First-principles data

At the HSE06-D3(BJ)//r2SCAN+rVV10 level, the etch step (*Ge)2(*GeH)Ge• + NF3(g) → (*Ge)2(*GeH)GeF + NF2(g) (the dangling bond taking F from NF3) on Ge(100)-(2×1), with one H on each dimer atom (1.28 nm² cell) (remark: its k-points omit Γ, so the gap may be too wide) shows a lowest unoccupied orbital energy ε_LUMO of the slab relative to E_vac (post-step, any volatile product removed) of -3.66 eV.
At the r2SCAN+rVV10 level, the reaction Ta-N + HBr → Ta-Br + H-N of one molecule with one Ta-N bond in a-Ta3N5 (mean over 3 typical bonds) (remark: this method missed its lab check on reaction energies; a learned potential made the glass; the search is unsure in glasses with a metal; many such bonds gave no path; at some sites the attacked bond doesn't fully break; the energy may include a settling of the glass; at some sites the energy may include a settling of the glass) shows a ΔE_r with respect to the isolated gas molecule and the empty glass host (exothermic if < 0) of 2.23 eV.
At the ωB97M-V/SMD//B3LYP-D4 with no outer waters level, [WO2(H3SiO4)2(OH)]⁻ dissolved in water (distorted trigonal bipyramidal, singlet, ligand bound by 2 O, protonated at O ×6; ligand, in any protonation state: silicate) shows a Wiberg bond index (WBI) for W–O(ligand) of 0.60, a smallest W–O Wiberg index among the oxo groups of 1.55, a largest Wiberg index of the W–oxido bonds of 1.62 and a WBO(W–OH) of 0.74.
According to r2SCAN ΔSCF on r2SCAN+rVV10 geometries, an O atom (in C6H5CoO; bonded to C) of the adsorbed product of the step CoCp(CO)2 → Co(C5H5)(CO)* + CO* on bare Pd(111) (coverage 0.95 per nm²) (remark: its lab check passed, but had no case like this; may be in another magnetic state; the product may have lower forms) has an O 1s binding energy (referenced to the Fermi level, calibrated to one measured line) of 531.14 eV.
According to HSE06, the Zr–Y complex (Zr_Al–Y_Al) in corundum (Al2O3) (charge -1, spin 1, about C1 symmetry, nucleus: O with 3 Al at 1.82 to 2.06 Å and 1 Y at 2.23 Å, 3.34 Å from the atom with the most spin) has an isotropic ¹⁷O HFCC of -4.65 MHz, a ¹⁷O anisotropic hfi parameter (A∥ − a)/2 of -1.45 MHz, an eQV_zz/h at the ¹⁷O nucleus of 3.21 MHz, an asymmetry parameter of the electric-field-gradient (EFG) tensor of 0.57, a N↑ − N↓ in the atom's Voronoi cell of 0.040 electrons and an integrated s spin density inside the atomic PAW sphere of 0.001 electrons.
At the ωB97M-V/SMD//B3LYP-D4 level, the second transition state in the aqueous cleavage of the Si-H bond of Si(OSiH3)2(SiH3)-H (a cluster model of silicon's native oxide) by OH⁻ with N(CH3)4⁺ (3 further explicit waters, etchant at 1 mol/L, its parts already together, associative path; at this point: Si-H breaks) shows a Si(central)–H(leaving) Wiberg index of 0.15, an IAO charge on the central Si atom of 1.45 e and a net atomic charge of the leaving H from IAO population analysis of -0.43 e.
According to r2SCAN, F on N's site with added H near the interface of Si3N4 on the polar faces of GaN (3.2 Å into the GaN from interface 1, the Ga face, (0001), of GaN against Si3N4) (remark: one site in one model; its depth differs with its charge; not checked against measurements) has a hydrogen binding energy (positive when bound, relative to the free atom) for a charge-conserving reaction at q = +2 of 0.32 eV and an E_b vs. free H atom (E_F = E_V of GaN, positive when bound) of 2.05 eV.
According to optB88-vdW//rev-vdW-DF2, dissociation of adsorbed AlH(CH3)2 into adsorbed AlH(CH3) and CH3 on the (101) surface of θ-CuAl2, Al/Cu-terminated (remark: the same calculation in rev-vdW-DF2 missed its lab check; it probably has a faster way to split) has an intrinsic activation energy of the surface step, from the adsorbed reactant of 0.30 eV and an E_a,app (from the gas-phase reactant) of -1.09 eV.
According to r2SCAN on HSE06 geometries, Te on P's site next to a vacancy of Ga in zinc-blende GaP in F-43m (charge -1, spin 1/2, about Cs symmetry, nucleus: P with 3 Ga at 2.31 to 2.33 Å, 3.73 Å from the atom with the most spin, mean of 2 alike) has a N↑ − N↓ in the atom's Voronoi cell of 0.040 electrons.
At the rev-vdW-DF2 level, the reaction NiCp(NO)(g) + 2 SiH4(g) → NiSi2(s) + 1/2 CpH(g) + 5/4 C2H4(g) + NH3(g) + H2O(g) (remark: this method missed its lab check, putting depositions too far uphill) shows an electronic reaction energy ΔE_r of -4.68 eV, a reaction free energy at 200 °C with each gas at 1 bar of -4.69 eV, a reaction free energy at 300 °C with each gas at 1 bar of -4.81 eV and a reaction free energy at 400 °C with each gas at 1 bar of -4.92 eV.
At the PBEsol ΔSCF on r2SCAN+rVV10 geometries level, an F atom (bonded to C, and to Si of the surface) of intact adsorbed CF4 on bare β-Si3N4(0001) (coverage 0.67 per nm²) (remark: its lab check passed, but had no case like this; the surface is metastable, as it has a lower form; at best metastable, as a reacted form is lower) shows a F 1s core-level binding energy (CLBE, from the surface's pre-adsorption vacuum level, aligned to one measured peak) of 694.96 eV.
According to r2SCAN, Be at a substitutional site (Be_Hf) in Hf in P6_3/mmc, no. 194 (remark: not checked against measurements) has a Be defect formation energy (reference: elemental bulk Be) of 0.93 eV.